DFT results

BaThO3 (space group Pnma) by r2SCAN+U -> shear modulus 52 GPa, Young's modulus 136 GPa